Computed values

[r²SCAN] orthorhombic AlHoGe (space group Cmcm): Al–Ge nearest-neighbor distance = 2.70 Å, Ho–Ge nearest-neighbor distance = 2.92 Å
[r²SCAN+rVV10] monoclinic C20H8S2 (space group P2_1/c): n-type DOS effective mass = 11 m_0, electron effective density of states (Nc) at room temperature = 8.8e+20 per cm³, energy separation between the two lowest conduction bands = 0.00 eV, hole effective mass = 2.6 m_0, density-of-states mass md* for holes = 7.6 m_0, effective density of states at the valence band edge at room temperature = 5.3e+20 per cm³
[r²SCAN] GdPtSn (space group P-62m): heat of formation = -1.14 eV/atom
[r²SCAN+rVV10] Sc5SnBi4 (space group I4/m): cell volume per atom = 26.5 Å^3/atom
[r²SCAN] tetragonal Al6Zn2La (space group P4/mmm): Bader partial charge averaged over La sites = 1.38 e, Bader partial charge averaged over Zn sites = -1.23 e, Bader partial charge averaged over Al sites = 0.18 e
[r²SCAN+rVV10] monoclinic ZnN4H8Te (space group P2_1): heat of formation = -0.20 eV/atom
[r²SCAN] orthorhombic Au2CuLa3 (space group Cmmm): resistivity–mean free path product along the worst axis = 14.3 ×10⁻¹⁶ Ω m²
[r²SCAN] orthorhombic Pt3Ni4Fe (space group Immm): d ln μ/d ln V of the magnetic moment μ = 0.48, bulk modulus B = 227 GPa
[r²SCAN+rVV10] cubic V2AlTe4 (space group Fd-3m): Bader partial charge averaged over Al sites = 1.97 e, Bader partial charge averaged over V sites = 1.12 e, Bader partial charge averaged over Te sites = -1.05 e
[r²SCAN] tetragonal Pt5Pd4Sc4 (space group I4/m): reflectance at a wavelength of 450 nm = 49 %, reflectance at a wavelength of 550 nm = 51 %, reflectance at a wavelength of 633 nm = 54 %, reflectance at a wavelength of 650 nm = 55 %
[r²SCAN] tetragonal Zn4Ni2Ca (space group I4/mmm): per-atom electron population of the occupied Ni(3d) states = 9.0, occupied Ni 3d band center relative to the Fermi level = -1.57 eV, per-atom electron population of the occupied Zn(3d) states = 10, occupied Zn 3d band center relative to the Fermi level = -7.47 eV
[r²SCAN+rVV10] C10H14Cl3NO5 (space group P21): convex hull distance ΔE_hull = 300 meV/atom, atomization energy per atom = 4.41 eV/atom, crystal density = 1.69 g/cm³
[r²SCAN] tetragonal GaRh2Fe4Si (space group P-4m2): magnetic moment = 1.33 μB/atom
[r²SCAN+U] monoclinic FeTiP2O8 (space group P2_1/m): average electron effective mass = 11.00 m_0
[HSE06] monoclinic Fe5Co3Ca2Sr6O24 (space group P2): calculated electronic band gap = 0.00 eV
[r²SCAN] Zr5N6 (space group C2/m): per-atom electron population of the occupied Zr(4d) states = 2.2, occupied Zr 4d band center relative to the Fermi level = -4.37 eV, per-atom electron population of the occupied N(2p) states = 4.1, occupied N 2p band center relative to the Fermi level = -4.33 eV
[r²SCAN] Nb6MnGa2 (space group P-62m): avg. Im ε_inter for λ from 800 to 2500 nm = 49
[r²SCAN] triclinic Fe4Mn2Cr (space group P1): plasma frequency = 2.84 eV, √⟨v_F²⟩ = 2.67 ×10⁵ m/s, ρλ = 19.2 ×10⁻¹⁶ Ω m², plasma frequency along the direction where it is lowest = 2.40 eV, ωp,max = 3.10 eV, ρλ along the most favorable axis = 15.8 ×10⁻¹⁶ Ω m²
[r²SCAN] orthorhombic GaDy3O6 (space group Cmc2_1): average Bader volume per Dy atom = 13.3 Å^3, average Bader volume per Ga atom = 9.2 Å^3, average Bader volume per O atom = 13.8 Å^3
[r²SCAN+rVV10 shifted to the HSE06 gap] Ba3CeTh2P6 (space group C2/m): long-wavelength index of refraction = 3.46, optical dielectric constant = 11.9, n(589 nm) = 2.95, optical birefringence (λ → ∞) = 0.252, birefringence at 589 nm = 0.046, photon energy hν at the 1 per micron onset of direct absorption = 1.06 eV
[r²SCAN] tetragonal AlZn6Ag (space group P4/mmm): absorptive part of the interband relative permittivity at 0.5 eV = 209, absorptive part of the interband relative permittivity at 0.75 eV = 110, absorptive part of the interband relative permittivity at 1 eV = 64, absorptive part of the interband relative permittivity at 1.25 eV = 44, absorptive part of the interband relative permittivity at 1.5 eV = 30, absorptive part of the interband relative permittivity at 2 eV = 11
[r²SCAN] tetragonal InIrNi2B (space group P4/mmm): absorptive part of the interband relative permittivity at 0.5 eV = 20, absorptive part of the interband relative permittivity at 0.75 eV = 26, absorptive part of the interband relative permittivity at 1 eV = 26, absorptive part of the interband relative permittivity at 1.25 eV = 26, absorptive part of the interband relative permittivity at 1.5 eV = 23, absorptive part of the interband relative permittivity at 2 eV = 18
[r²SCAN] ZrPdAs2 (space group P4/nmm): electric field gradient Vzz at Zr = -1.36 ×10²¹ V/m², ηQ(Zr) = 0.00, unsigned quadrupole coupling constant (QCC) of Zr = 5.79 MHz, position of the highest-frequency peak in the zirconium NQR spectrum = 1.74 MHz
[r²SCAN] orthorhombic InTaRh2 (space group Pmmm): average Bader volume per Rh atom = 17.9 Å^3, average Bader volume per Ta atom = 13.3 Å^3, average Bader volume per In atom = 15.7 Å^3
[r²SCAN+U] triclinic iron(II) aluminate (FeAl2O4) (space group P1): magnetic moment = 0.00 μB/atom
[r²SCAN+rVV10] monoclinic AlN2H6I3 (space group C2/m): average electron effective mass = 0.43 m_0
[r²SCAN] monoclinic Mo2AlAgO8 (space group C2/c): Pugh's ratio B/G = 1.92, P-wave velocity VP = 4.29 km/s, transverse sound velocity = 2.38 km/s, mean sound velocity vm = 2.65 km/s, θD = 326 K, minimum lattice thermal conductivity = 0.86 W/(m·K)
[r²SCAN] rhombohedral Zn5Cu12Sr2 (space group R-3m): 400–700 nm absorption cross section per volume of a sphere in water in the small-particle limit = 23 μm²/μm³, 700–1350 nm absorption cross section per volume of a sphere in water in the small-particle limit = 2.1 μm²/μm³
[r²SCAN+rVV10] triclinic C13H14AgClN2O4S2 (space group P-1): per-atom electron population of the occupied Cl(3p) states = 1.4, mean energy of the filled chlorine 3p states measured from the valence band edge = -8.44 eV
[r²SCAN] HPTeO5 (space group P-1): calculated SOC-corrected minimum direct gap = 2.02 eV
[r²SCAN+rVV10] Sn4AsTeSe2 (space group P2/m): g(EF) = 0.33 per eV per atom
[r²SCAN] hexagonal AlMn2TiC2 (space group P6_3/mmc): absorptive part of the interband relative permittivity at 0.5 eV = 29, absorptive part of the interband relative permittivity at 0.75 eV = 23, absorptive part of the interband relative permittivity at 1 eV = 29, absorptive part of the interband relative permittivity at 1.25 eV = 24, absorptive part of the interband relative permittivity at 1.5 eV = 23, absorptive part of the interband relative permittivity at 2 eV = 23